At the r²SCAN+U level, Np2ClF6 [#71] shows a F 2p electron count per atom (filled states) of 5.5 and an occupied F 2p band center relative to the Fermi level of -5.26 eV.

According to r²SCAN+U, Ca3Fe2Si4O14 [#15] has a magnetic moment of 0.00 μ_B/atom.

At the r2SCAN level, Ba3Y2O6 [#139] shows a density of states effective mass for electrons of 2.3 m_0, an effective conduction band density of states (300 K) of 8.7e+19 per cm³, a ΔE to next CB of 1.93 eV, an effective mass (holes) of 1.7 m_0, a valence band DOS mass of 2.7 m_0 and a Nv at room temperature of 1.1e+20 per cm³.

At the r2SCAN level, La6Co3Bi [#11] shows a density of states at the Fermi energy including spin-orbit interaction of 0.63 per eV per atom.